[HSE06 hybrid DFT] monoclinic ZrO2 (P21/c), Al on Zr's site next to Ta on Zr's site: binding energy Eb (Fermi energy at mid-gap, positive = bound) = 0.38 eV, binding energy Eb (Fermi energy at the conduction band edge, positive = bound) = 0.15 eV, binding energy Eb (neutral pair from neutral constituents, positive = bound) = 4.04 eV
[HSE06 hybrid DFT] CaAgBi (P6_3mc), V_Ag: (-/0) defect level above the top of the valence band = 0.00 eV, (-/0) defect level below the bottom of the conduction band = 0.13 eV
[r2SCAN with HSE06 band edges] Al2Sn(BO3)2F2 (I4_1/amd), V_Sn, in the growth that favours it most (remark: further charges may be stable): defect formation energy at mid-gap = 2.46 eV
[r2SCAN meta-GGA] MnCo (Pm-3m): m(Mn) = 3.02 Bohr magnetons, m(Co) = 1.15 Bohr magnetons